Simulation summary

r2SCAN ΔSCF on r2SCAN+rVV10 geometries predicts that a C atom (bonded to H, 2 C and Mg; one of 10 alike) of intact adsorbed MgCp2 on Si3N4(0001) (β phase, OH: 6.0 nm⁻², NH: 6.0 nm⁻²) (coverage 0.67 × 10¹⁴ cm⁻²) (remark: its lab check passed, but had no case like this; the surface is metastable, as it has a lower form) has a C 1s BE (vs. E_vac of the adsorbate-free surface, one-point calibration to experiment) of 288.88 eV.

r2SCAN meta-GGA gives vacancy-mediated migration of palladium in AuAl2 intermetallic [Fm-3m] (substitutional on the Al site, paired with an Al vacancy, chemical potentials limited by the elemental phases or spontaneous vacancy formation, competing compounds neglected) (remark: this method missed its lab check; diffusion in real samples may be far faster) an Ea for diffusion, equilibrium cv, Au-rich of 1.88 eV and an Ea for diffusion, equilibrium cv, Al-rich of 2.61 eV.

r2SCAN with HSE06 band edges gives yttrium at the aluminum position (YAl) in luzonite-type Ga0.75Al0.25As (ordered alloy, under the most favorable growth conditions for the defect, Δμ_Y = -2.73 eV and Δμ_Al = -0.34 eV relative to the elemental phases) (remark: not checked against measurements) an energy of formation for net charge 0 with the electron chemical potential at the VBM of 2.36 eV and a defect formation energy at mid-gap of 2.36 eV.

r2SCAN on r2SCAN+rVV10 geometries gives the reaction Zr-O + NH3 → Zr-NH2 + H-O of one molecule with one Zr-O bond in a-Zr2Al2O7 (minimum encountered when sampling such bonds) (remark: the same calculation in r2SCAN+rVV10 missed its lab check on reaction energies; a learned potential made the glass; the search is unsure in glasses with a metal; the attacked bond doesn't fully break) a reaction energy ΔE referenced to the isolated molecule and the bare glass, negative if favorable of 0.92 eV.

HSE06 hybrid DFT gives Mo on Sn's site in rutile SnO2 [P42/mnm] (charge 0, spin 1, about C2h symmetry, nucleus: Sn with 6 O at 2.06 to 2.08 Å, 3.2 Å from the atom with the most spin, mean of 2 alike) a local spin population from Voronoi analysis of 0.014 electrons, a s-orbital spin population in the atom's PAW sphere of 0.016 electrons, a l = 1 component of the spin population in the atom's PAW sphere of 0.005 electrons, a d-orbital spin population in the atom's PAW sphere of 0.001 electrons and an atomic f spin population ρf (PAW sphere) of 0.001 electrons.

optB88-vdW//rev-vdW-DF2 gives the surface reaction CH3CH2OH* → CH2CH2OH* + H* over Ir(111) in the presence of 3.1 adsorbed acac groups per nm² (1.61 nm² cell, acac: acetylacetonate) (remark: the same calculation in rev-vdW-DF2 missed its lab check on clean surfaces' barriers; the layer has a lower arrangement that the search missed; the layer rearranges into a higher form than its reference, and a lower one may exist; the search may have missed a lower arrangement of the layer; the clean surface's cell may differ in width) a transition-state energy relative to that on the clean surface, both referenced to the gas phase of 0.80 eV.

r2SCAN meta-GGA gives an In atom (bonded to 6 O; 3.98 Å from the defect) at an O vacancy (charge 0; the missing O was bonded to 2 In, 1 Ga and 1 Zn; nearest metals Ga at 1.4 Å, In at 2.0 Å, In at 2.2 Å, Zn at 2.6 Å and Ga at 3.2 Å) in amorphous In-Ga-Zn-O (In:Ga:Zn = 3:1:1) (remark: not checked against measurements; a learned potential made the glass; it may ionize in a larger cell; with the core hole its sign may differ) an initial-state In 1s core-level binding energy shift relative to the In average in the defect-free film of -0.22 eV and an initial-state In 1s core-level shift (CLS) from the same atom's binding energy in the pristine structure of 0.05 eV.

r2SCAN+rVV10 gives C2/m β-Ga2O3 as a free-standing (-201) film of 6 cation layers (2 oxygen atoms added as peroxide on each side per 45 Å² cell, 2×1 in-plane supercell, Miller indices from a 12.2×3.0×5.8 Å cell) (remark: not checked against measurements) a cation layer 1–2 spacing change vs. bulk (layer 1 at surface, avg. of both sides) of 12.5 %, a cation layer 2–3 spacing change vs. bulk (layer 1 at surface, avg. of both sides) of -2.2 % and a cation layer 3–4 spacing change vs. bulk (layer 1 at surface, avg. of both sides) of 1.8 %.

HSE06 on r2SCAN geometries predicts that an O atom (bonded to 2 In and 2 Ga; 3.69 Å from the defect) at an O vacancy holding one H (charge -1; as H on metal; the missing O was bonded to 2 In and 2 Ga; nearest metals Ga at 1.9 Å, In at 2.1 Å, In at 2.2 Å, Ga at 2.3 Å and Ga at 3.6 Å) in amorphous indium-gallium oxide (1:1 In:Ga) (remark: such values missed their lab check; a learned potential made the glass; metals trap two of the electrons, and in HSE06 such forms are almost never as stable as charge +1) has a ¹⁷O quadrupolar coupling constant C_Q of -2.47 MHz.

rev-vdW-DF2 predicts that Ru(Me-amd)2(CO)2 adsorbed on Ru(0001) precovered with 5.0 H per nm² (1.59 nm² cell, Me-amd: N,N'-dimethylacetamidinate) (remark: the search may have missed a lower arrangement of the layer) has a minimum adsorbate–surface H–Ru distance of 1.99 Å.

r2SCAN meta-GGA predicts that La in solid solution in tantalum nitride (Ta4N5) [I4/m] (Δμi ≤ 0 and vacancy E_f ≥ 0 as the only bounds on the rich limits, no limits from other compounds) (remark: not checked against measurements; this route is in doubt) has an activation energy for interstitial diffusion at equilibrium under Ta-rich conditions, referenced to the most stable site of 5.25 eV and an activation energy for interstitial diffusion at equilibrium under N-rich conditions, referenced to the most stable site of 7.21 eV.

PBEsol on HSE06 geometries gives a complex of gallium at the aluminum position and an aluminum-site vacancy (GaAl–VAl) in alpha-Al2O3 (spin-1 center in the -1 charge state, symmetry close to C1) a total aluminum spin population of -0.02 electrons, a total gallium spin population of 0.00 electrons and a total oxygen spin population of 2.01 electrons.

HSE06 hybrid DFT gives Ga on Ge's site next to a vacancy of Ge in diamond-cubic Ge [Fd-3m] (at the measured lattice, charge 0, spin 1/2, about Cs symmetry, nucleus: Ge with 4 Ge at 2.45 to 2.48 Å, 5.91 Å from the atom with the most spin, mean of 2 alike) (remark: sensitive to the k-mesh; rough, as it's sensitive to the k-mesh; the isotropic part lacks core polarization) a smallest-magnitude principal value of the ⁷³Ge hyperfine tensor of -15.5 MHz, a ⁷³Ge A-tensor principal component (second largest in magnitude) of -16.0 MHz and a principal component of A(⁷³Ge) with the largest absolute value of -20.2 MHz.

HSE06 hybrid DFT predicts that Hf substituting for W next to O substituting for Se in free-standing single-layer 2H-WSe2 (remark: such values missed their lab check) has an acceptor level (−/0) above Ev of 0.71 eV, an acceptor level (−/0) below Ec of 1.37 eV, a vacuum-referenced (0/-1) charge transition level of -4.77 eV, a double acceptor level (2−/−) above Ev of 1.68 eV, a double acceptor level (2−/−) below Ec of 0.40 eV and a vacuum-referenced (-1/-2) charge transition level of -3.79 eV.

detailed balance with unit sticking on r2SCAN+rVV10//rev-vdW-DF2 gives CH2CHNH2 on Al-terminated Ni2Al3(10-11) (remark: the same calculation in rev-vdW-DF2 missed its lab check on binding energies) a log10 of the thermal desorption rate constant k_des in s⁻¹ at 200 °C of -7.4, a log10 of the thermal desorption rate constant k_des in s⁻¹ at 300 °C of -2.9 and a log10 of the thermal desorption rate constant k_des in s⁻¹ at 400 °C of 0.3.

r2SCAN ΔSCF on r2SCAN+rVV10 geometries predicts that a Ti atom (in Br3Ti; bonded to 3 Br, and to 2 O of the surface) of the adsorbed product of the step O-H* + TiBr4 → O-TiBr3* + HBr on hydroxylated anatase TiO2(001) surface (4.7 terminal OH/nm²) (coverage 0.78 × 10¹⁴ cm⁻²) (remark: its lab check passed, but had no case like this; the real surface's full reconstruction is left out; the product may have lower forms; less sure for a transition metal in a compound) has a Ti 2p3/2 binding energy shift relative to the substrate peak of -0.48 eV, an initial-state part of BE(Ti 2p3/2) − BE(substrate Ti 2p3/2) of -0.44 eV and a final-state (screening) contribution to the Ti 2p3/2 binding energy shift from the substrate line of -0.04 eV.

HSE06 hybrid DFT gives interstitial O near the Al2O3/Al0.25Ga0.75N(0001) interface (at 3.8 Å from interface 1 into amorphous Al2O3 (Al0.25Ga0.75N (0001), Ga face, against Al2O3), q = 0: bonded to 2 Al + 1 O, q = -2: bonded to 3 Al) (remark: one site in one model; a metastable level; this method missed its lab check; includes rebonding) a defect transition level above the valence band of Al0.25Ga0.75N for charge -1 → -2, without lattice relaxation after the transition of 3.77 eV, an E_relax after vertical transition (-1 → -2) of 2.38 eV and a ΔQ (-1/-2) of 8.1 amu^½ Å.

HSE06 ΔSCF on r2SCAN geometries gives an In atom (with a share of the trapped electrons; neighbours O at 2.19, 2.24, 2.24 and 2.34 Å; nearest metal Zn at 2.78 Å; 2.46 Å from the defect) at interstitial H (charge -1; as a hydroxyl; nearest metals In at 2.5 Å, Zn at 2.5 Å, Zn at 2.6 Å, Zn at 2.6 Å and Zn at 2.7 Å) in amorphous indium-zinc oxide (1:3 In:Zn) (remark: not checked against measurements; a learned potential made the glass; it may ionize in a larger cell; metals trap two of the electrons, and in HSE06 such forms are almost never as stable as charge +1; includes a lasting rearrangement of the glass; without the cell's charged background, about 0.2 eV higher per unit of positive charge) a ΔEB(In 3d) with respect to the pristine-film In average of -1.12 eV.

ωB97X-D3(BJ) gives the gas-phase protonolysis TS for Ti(CH3)Cl3 + N2H4 → Ti(NH2NH)(CH3)Cl2 + HCl (S = 0 pathway) an unsigned imaginary frequency νi of 474 cm⁻¹ and an overall charge on the first reactant's atoms by Hirshfeld (stockholder) partitioning of -0.33 e.

a mean-field microkinetic model on RPBE//rev-vdW-DF2 (worse than guessing on published processes) gives Ti5Si3 grown by thermal ALD on Si/Ti-terminated Ti5Si3(0001) with a Ti(N(CH3)2)4 → SiCl4 → H2 cycle (doses: 10 Pa for 2 s then 100 Pa for 10 s then 100 Pa for 10 s, with 5 s purges) (remark: this model missed its lab check; the model has no sink for the precursor's carbon, so any that stays limits growth; some by-products' volatility is assumed; no growth of Ti5Si3; that may be false, as this functional puts deposition too far uphill; not yet steady) a net number of Si atoms deposited per unit area per cycle at 100 °C of 0.0078 atoms/nm² and a net number of Ti atoms deposited per unit area per cycle at 100 °C of 0.00 atoms/nm².

RPBE//r2SCAN+rVV10 predicts that the reaction Ge2H6(g) → GeH3* + GeH3* (dissociative adsorption; GeH3 goes to the B atom and GeH3 to the Ge atom) at the two atoms of one dimer (bare Ge and bare B) on otherwise H-covered Ge(001)-2×1 (2.56 nm² cell) (remark: not checked against measurements; other bonds change too; the product isn't quite the equation's) has an energy change on going from the separated reactants to the product of -0.01 eV.

ωB97M-V/SMD//B3LYP-D4 gives breaking of the Ge-O bond of Ge(OH)3-OH in water by H2O2, whose O-O bond survives (3 additional explicit water molecules, 1 M etchant, associative mechanism) (remark: this method missed its lab check) an electronic energy of TS1 (Ge–O bond formation and H transfer) relative to the separated reactants of -10.7 kJ mol⁻¹ and an electronic energy of the adduct (third intermediate) referenced to the infinitely separated reactants of -27.0 kJ mol⁻¹.

r2SCAN on HSE06 geometries predicts that a complex of boron at the aluminum position and lithium at the aluminum position (BAl–LiAl) in wurtzite AlN [P63mc] (charge -1, spin 1/2, about C1 symmetry, nucleus: Al with 4 N at 1.86 to 1.96 Å, 1.96 Å from the atom with the most spin) has an aluminum-27 nuclear quadrupole coupling eQV_zz/h of 6.48 MHz and a local spin population from Voronoi analysis of -0.001 electrons.

DFT (PBEsol) gives the band of the scissor of CH2 bonded to C and O (3 modes per cell) at the reacting site after the step O-H* + Hf(OEt)4 → O-Hf(OEt)3* + EtOH on α-cristobalite SiO2(101) with a single-silanol density of 4.9 nm⁻² (supercell cross-section 1.6 nm²) (remark: not checked against measurements; the product may have lower forms; rough, from few k-points) an IR intensity per cell summed over both in-plane directions of 5.4 km/mol.